Simulation summary

PET-MAD-S 1.6 (machine-learned potential) gives Rb₂Na₂MgCd₃Bi₄ in Fmm2 a formation energy of -0.42 eV atom⁻¹.